| compound | case | functional | remark | result |
|---|---|---|---|---|
| amorphous InGaZnO4 of low density (5.24 g/cm³) | Zn atom (bonded to 4 O and 1 H; to 4 O without the defect; 1.77 Å from the defect) at an O vacancy with one H 2.6 Å away (charge -1; as H on metal; the missing O was bonded to 2 In and 2 Zn; the metals nearest to the vacant site are In at 1.6 Å, In at 2.0 Å, Zn at 2.2 Å, Zn at 2.3 Å and Ga at 3.4 Å) | DFT (r2SCAN) | such values missed their lab check; a learned potential made the glass; metals trap two of the electrons, and in HSE06 such forms are almost never as stable as charge +1 | quadrupole coupling C_Q of ⁶⁷Zn 31.1 MHz; field-gradient asymmetry η 0.87 |
| amorphous In-Zn oxide (In:Zn = 1:2) | Zn atom (bonded to 4 O at 1.87 to 2.13 Å), defect-free, quenched sample 6 | DFT (r2SCAN) | such values missed their lab check; a learned potential made the glass | quadrupole coupling C_Q of ⁶⁷Zn -26.4 MHz; field-gradient asymmetry η 0.25 |
| amorphous In-Zn mixed oxide with a molar In-to-Zn ratio of 1:3 | Zn atom (bonded to 4 O; 3.25 Å from the defect) at interstitial H (charge -1; as a hydroxyl; nearest metals Zn at 2.5 Å, Zn at 2.6 Å, Zn at 2.7 Å, Zn at 2.7 Å and Zn at 2.8 Å) | HSE06 on r2SCAN geometries | such values missed their lab check; a learned potential made the glass; it may ionize in a larger cell; metals trap two of the electrons, and in HSE06 such forms are almost never as stable as charge +1; includes a lasting rearrangement of the glass | quadrupole coupling C_Q of ⁶⁷Zn -22.9 MHz |
| amorphous 3:1:2 indium-gallium-zinc oxide | Zn atom (bonded to 4 O; 3.52 Å from the defect) at interstitial H (charge -1; as H on metal; nearest metals Zn at 1.7 Å, In at 1.8 Å, In at 2.8 Å, In at 2.8 Å and Ga at 3.4 Å) | DFT (r2SCAN) | such values missed their lab check; a learned potential made the glass; usually not the lowest form at this charge | quadrupole coupling C_Q of ⁶⁷Zn -17.3 MHz; field-gradient asymmetry η 0.12 |
| amorphous 5:1:6 indium-gallium-zinc oxide | Zn atom (bonded to 4 O at 1.96 to 2.05 Å), pristine structure from quench run 7 | HSE06 on r2SCAN geometries | such values missed their lab check; a learned potential made the glass | quadrupole coupling C_Q of ⁶⁷Zn 23.6 MHz |
| amorphous Ga-Zn mixed oxide with a molar Ga-to-Zn ratio of 1:1 | Zn atom (bonded to 4 O at 1.92 to 2.09 Å), pristine structure from quench run 6 | DFT (r2SCAN) | such values missed their lab check; a learned potential made the glass | quadrupole coupling C_Q of ⁶⁷Zn 21.1 MHz; field-gradient asymmetry η 0.89 |
| amorphous 3:2:1 indium-gallium-zinc oxide | Zn atom (bonded to 4 O at 1.91 to 2.02 Å), pristine structure from quench run 4 | HSE06 on r2SCAN geometries | such values missed their lab check; a learned potential made the glass | quadrupole coupling C_Q of ⁶⁷Zn -15.9 MHz |
| amorphous In-Zn mixed oxide with a molar In-to-Zn ratio of 1:5 | Zn atom (bonded to 4 O; 2.49 Å from the defect) at interstitial H (charge -1; as a hydroxyl; nearest metals Zn at 2.0 Å, Zn at 2.3 Å, Zn at 2.5 Å, Zn at 2.5 Å and Zn at 2.8 Å) | LAK on r2SCAN geometries | such values missed their lab check; a learned potential made the glass; it may ionize in a larger cell; metals trap two of the electrons, and in HSE06 such forms are almost never as stable as charge +1 | quadrupole coupling C_Q of ⁶⁷Zn 21.9 MHz |
| amorphous 1:3:6 indium-gallium-zinc oxide | Zn atom (bonded to 4 O; 3.73 Å from the defect) (the higher in coupling of 2 such) at an O vacancy (charge 0; the missing O was bonded to 1 In, 1 Ga and 2 Zn; nearest metals Zn at 1.6 Å, Zn at 1.7 Å, In at 2.2 Å, Ga at 2.4 Å and Zn at 2.8 Å) | HSE06 on r2SCAN geometries | such values missed their lab check; a learned potential made the glass | quadrupole coupling C_Q of ⁶⁷Zn 21.5 MHz |
| amorphous 1:2:1 indium-gallium-zinc oxide | Zn atom (bonded to 3 O and 1 H; to 4 O without the defect; 1.77 Å from the defect) at interstitial H (charge -1; as H on metal; nearest metals Zn at 1.6 Å, Zn at 1.8 Å, Zn at 2.9 Å, In at 3.3 Å and Ga at 3.5 Å) | LAK on r2SCAN geometries | such values missed their lab check; a learned potential made the glass; usually not the lowest form at this charge; includes a lasting rearrangement of the glass | quadrupole coupling C_Q of ⁶⁷Zn 20.2 MHz |
| amorphous Ga-Zn mixed oxide with a molar Ga-to-Zn ratio of 1:2 | Zn atom (neighbours O at 1.88 and 1.98 Å; H at 1.53 Å; nearest metal Zn at 3.15 Å; 1.53 Å from the defect) at an O vacancy with one H 2.4 Å away (charge -1; as H on metal; the missing O was bonded to 1 Ga and 3 Zn; the metals nearest to the vacant site are Zn at 1.6 Å, Ga at 1.8 Å, Zn at 2.0 Å, Zn at 2.5 Å and Zn at 3.5 Å) | LAK on r2SCAN geometries | such values missed their lab check; a learned potential made the glass; metals trap two of the electrons, and in HSE06 such forms are almost never as stable as charge +1 | quadrupole coupling C_Q of ⁶⁷Zn 56.2 MHz; field-gradient asymmetry η 0.63 |
| amorphous 1:3:2 indium-gallium-zinc oxide | Zn atom (bonded to 4 O at 1.93 to 2.03 Å), pristine structure from quench run 8 | DFT (r2SCAN) | such values missed their lab check; a learned potential made the glass | quadrupole coupling C_Q of ⁶⁷Zn 14.4 MHz; field-gradient asymmetry η 0.46 |
| amorphous 2:1:1 indium-gallium-zinc oxide | Zn atom (bonded to 4 O; 3.94 Å from the defect) at an O vacancy (charge +2; the missing O was bonded to 1 In and 2 Ga; nearest metals Ga at 1.7 Å, Ga at 2.2 Å, In at 2.3 Å, Zn at 3.1 Å and In at 3.3 Å) | DFT (r2SCAN) | such values missed their lab check; a learned potential made the glass; includes a lasting rearrangement of the glass | quadrupole coupling C_Q of ⁶⁷Zn 22.0 MHz; field-gradient asymmetry η 0.07 |
| amorphous 1:1:2 indium-gallium-zinc oxide | Zn atom (bonded to 4 O at 1.90 to 2.05 Å), pristine structure from quench run 8 | DFT (r2SCAN) | such values missed their lab check; a learned potential made the glass | quadrupole coupling C_Q of ⁶⁷Zn 22.1 MHz; field-gradient asymmetry η 0.76 |
| amorphous Ga-Zn mixed oxide with a molar Ga-to-Zn ratio of 1:5 | Zn atom (bonded to 4 O; 3.60 Å from the defect) at interstitial H (charge -1; as H on metal; nearest metals Zn at 1.7 Å, Zn at 1.7 Å, Ga at 2.9 Å, Zn at 3.2 Å and Zn at 3.2 Å) | HSE06 on r2SCAN geometries | such values missed their lab check; a learned potential made the glass; usually not the lowest form at this charge | quadrupole coupling C_Q of ⁶⁷Zn 19.4 MHz |
| amorphous 2:1:2 indium-gallium-zinc oxide | Zn atom (bonded to 4 O; 3.51 Å from the defect) at interstitial H (charge -1; as H on metal; nearest metals Zn at 1.7 Å, Zn at 1.8 Å, In at 3.0 Å, Ga at 3.0 Å and In at 3.2 Å) | HSE06 on r2SCAN geometries | such values missed their lab check; a learned potential made the glass; usually not the lowest form at this charge; the sign means little, as η is near 1 | quadrupole coupling C_Q of ⁶⁷Zn -20.9 MHz |
| amorphous 10:1:1 indium-gallium-zinc oxide | Zn atom (bonded to 4 O; 3.60 Å from the defect) at an O vacancy holding one H (charge -1; as H on metal; the missing O was bonded to 4 In; nearest metals In at 2.0 Å, In at 2.5 Å, In at 2.5 Å, Ga at 2.7 Å and In at 3.2 Å) | LAK on r2SCAN geometries | such values missed their lab check; a learned potential made the glass; it may ionize in a larger cell; metals trap two of the electrons, and in HSE06 such forms are almost never as stable as charge +1; includes a lasting rearrangement of the glass | quadrupole coupling C_Q of ⁶⁷Zn -16.2 MHz |
| amorphous In-Zn mixed oxide with a molar In-to-Zn ratio of 2:1 | Zn atom (bonded to 4 O; to 5 O without the defect; 2.96 Å from the defect) at interstitial H (charge -1; as H on metal; nearest metals In at 2.0 Å, In at 2.1 Å, In at 2.8 Å, In at 3.0 Å and Zn at 3.0 Å) | HSE06 on r2SCAN geometries | such values missed their lab check; a learned potential made the glass; usually not the lowest form at this charge; includes a lasting rearrangement of the glass | quadrupole coupling C_Q of ⁶⁷Zn -38.3 MHz |
| amorphous In-Zn mixed oxide with a molar In-to-Zn ratio of 1:1 | Zn atom (bonded to 4 O at 1.92 to 2.03 Å) (the 2nd highest in coupling of 3 such), pristine structure from quench run 7 | DFT (r2SCAN) | such values missed their lab check; a learned potential made the glass | quadrupole coupling C_Q of ⁶⁷Zn -16.1 MHz; field-gradient asymmetry η 0.52 |
| amorphous 2:1:3 indium-gallium-zinc oxide | Zn atom (bonded to 4 O at 1.96 to 2.07 Å), pristine structure from quench run 3 | DFT (r2SCAN) | such values missed their lab check; a learned potential made the glass | quadrupole coupling C_Q of ⁶⁷Zn 18.5 MHz; field-gradient asymmetry η 0.68 |
| amorphous 2:3:1 indium-gallium-zinc oxide | Zn atom (bonded to 4 O at 1.91 to 1.99 Å), pristine structure from quench run 4 | DFT (r2SCAN) | such values missed their lab check; a learned potential made the glass | quadrupole coupling C_Q of ⁶⁷Zn 5.0 MHz; field-gradient asymmetry η 0.63 |
| amorphous 3:1:1 indium-gallium-zinc oxide | Zn atom (bonded to 5 O; 3.99 Å from the defect) at an O vacancy holding two H (charge +2; as one H on metal and a hydroxyl; the missing O was bonded to 1 In and 2 Ga; nearest metals Ga at 1.9 Å, Ga at 2.2 Å, In at 2.8 Å, In at 3.4 Å and In at 3.5 Å) | DFT (r2SCAN) | such values missed their lab check; a learned potential made the glass | quadrupole coupling C_Q of ⁶⁷Zn -18.9 MHz; field-gradient asymmetry η 0.09 |
| amorphous Ga-Zn mixed oxide with a molar Ga-to-Zn ratio of 5:1 | Zn atom (bonded to 5 O at 1.94 to 2.43 Å), pristine structure from quench run 5 | HSE06 on r2SCAN geometries | such values missed their lab check; a learned potential made the glass | quadrupole coupling C_Q of ⁶⁷Zn 21.1 MHz |
| amorphous 4:2:3 indium-gallium-zinc oxide | Zn atom (bonded to 4 O; to 5 O without the defect; 2.06 Å from the defect) at an O vacancy (charge 0; the missing O was bonded to 2 In and 2 Zn; nearest metals Zn at 1.8 Å, In at 1.9 Å, Zn at 2.1 Å, In at 2.4 Å and Ga at 3.4 Å) | DFT (r2SCAN) | such values missed their lab check; a learned potential made the glass | quadrupole coupling C_Q of ⁶⁷Zn 24.5 MHz; field-gradient asymmetry η 0.22 |